| crystal | space group | theory | result |
|---|---|---|---|
| PtZrH | P4/nmm, no. 129 | r²SCAN | field gradient Vzz (Zr) 1.42 ×10²¹ V/m²; field gradient's asymmetry (Zr) 0.00; quadrupole coupling size (Zr) 6.03 MHz; highest NQR line (Zr) 1.81 MHz; field gradient Vzz (H) -0.01 ×10²¹ V/m² |
| InNbO4 (indium niobate) | Pnc2, no. 30 | r²SCAN | field gradient Vzz (In) -5.70 ×10²¹ V/m²; field gradient's asymmetry (In) 0.32; quadrupole coupling size (In) 106 MHz; highest NQR line (In) 17.6 MHz; field gradient Vzz (Nb) -10.6 ×10²¹ V/m²; field gradient's asymmetry (Nb) 0.88 |